Formula	Space group	System	Method	Remark	Result
carbon	Fd-3m, #227	substitutional In atom, net charge: +1, number of unpaired electrons: 2	HSE	rough, as its spin state depends on the k-points	shortest In–C interatomic distance 1.86 angstrom; bond-stretching force constant k between In and its nearest C neighbor 33.5 eV/Å²; distance from In to each of its 2nd to 4th closest C neighbours 1.91 angstrom; k_stretch(In–C) for the 2nd–4th closest C atoms to In 23.8 eV/Å²
S–Xe pair (neutral atoms, isolated)	-	lowest state found, impact parameter b = 0, vs. Ecm	scalar-relativistic r2SCAN	not checked against measurements	distance of closest approach at 1000 eV 0.586 angstrom; distance of closest approach at 3000 eV 0.3926 angstrom
wurtzite GaN with B on 16.7% of the cation sites	-	(0001) film at +3% biaxial strain, one quasi-random Ga40B8N48 cell, uniform polarization reversal through the layered hexagonal structure	HSE06 on r2SCAN+rVV10 geometries	not checked against measurements	ferroelectric switching energy barrier 362.0 meV per formula unit
loss of one O atom from adsorbed MoOBr2 to the Mo(321) surface, leaving MoBr2* and O*	-	-	rev-vdW-DF2	this method missed its lab check; a pose with a barely broken bond is lower; further bonds break past the saddle	energy barrier for the surface reaction from the adsorbed initial state 0.24 eV
gaseous SiCl3(NEt2)	-	name: trichloro(diethylamino)silane	ωB97M-V without VV10//ωB97X-D3(BJ)	not checked against measurements	mean static electronic polarisability 18.0 Å3
AlSb	F-43m	Si on Sb's site, charge -1	HSE	-	diagonal element of the isotropic on-site force-constant matrix of Si 10.8 eV/Å²
hydroxylated monoclinic HfO2(001) with 7.6×10¹⁴ cm⁻² bridging OH groups	-	reaction O-H* + O-Hf(NEtMe)3* → (O)2Hf(NEtMe)2* + HNEtMe (later ligand exchange; following O-H* + Hf(NEtMe)4 → O-Hf(NEtMe)3* + HNEtMe; the grafted Hf is bonded to two O and one OH of the surface), 1.06 nm² simulation cell	ωB97M-V//r2SCAN+rVV10	not checked against measurements	ΔE to the non-interacting products (reaction energy) 0.72 eV; energy change of reaction to the separated products at the most favorable site identified 0.61 eV; ΔE(ads. products), pre-desorption reaction energy -0.70 eV; desorption energy of the gaseous product 1.42 eV
gas-phase dissociative ionization e⁻ + WCp(NO) → W(NO) + Cp⁺ + 2 e⁻	-	-	r2SCAN-D4//ωB97X-D3(BJ)	not checked against measurements; a ground state's spin is unsure	thermodynamic threshold (T = 0 K) 12.31 eV